First-principles data

formula	system	theory	remark	Ge-F distance at the transition state (a bond that the reaction forms) [Å]	scissile F–S bond length in the transition structure [angstrom]	lower bound for the imaginary wavenumber at the transition state [cm^-1]
Si0.5Ge0.5(100)-(2×1), with one H on each dimer atom	etch step (*Ge)2(*SiH)Ge• + SF4(g) → (*Ge)2(*SiH)GeF + SF3(g) (the dangling bond taking F from SF4), 1.22 nm² cell	r²SCAN+rVV10	one random arrangement of the alloy	2.27	1.90	271